Computed values

When rhombohedral CsYIn2Br6 [R3] is calculated with WC, the bulk modulus is 13 GPa.
We ran SevenNet-0 (machine-learned potential) on orthorhombic Zn3Se2Te [Imm2] and found that its bulk modulus is 53 GPa.
We ran PBEsol on CsNaCd2As2 [P-3m1] and found that its bulk modulus is 31 GPa.
We ran PBEsol on rhombohedral CdGaSbS [R3m] and found that its bulk modulus is 55 GPa.
When rhombohedral Mg3ZnSe4 [R-3m] is calculated with MACE-MPA-0 (machine-learned potential), the bulk modulus is 64 GPa.
We ran PET-OMAD-S (machine-learned potential) on orthorhombic YSc3InN5 [Imm2] and found that its bulk modulus is 185 GPa.
When cubic LiAgS [F-43m] is calculated with PET-OMAD-S (machine-learned potential), the bulk modulus is 55 GPa.
We ran PBEsol on BaSrCu2Cr2As4 [C222] and found that its bulk modulus is 64 GPa.
We ran PBEsol on tetragonal Co4Al4SiGe3 [I4mm] and found that its bulk modulus is 139 GPa.
When TiPtSi [F-43m] is calculated with PET-OMAD-S (machine-learned potential), the bulk modulus is 179 GPa.
We ran BEEF-vdW on LuNbO4 [F-43m] and found that its bulk modulus is 67 GPa.
We ran SevenNet-0 (machine-learned potential) on tetragonal Sc3Au2Pt [P4/mmm] and found that its bulk modulus is 107 GPa.